Simulation summary

LAK run on TaMoC2 in P4/mmm (remark: doubtful) finished: energy of mixing from TaC and MoC in the Fm-3m structure = -4.107 meV/atom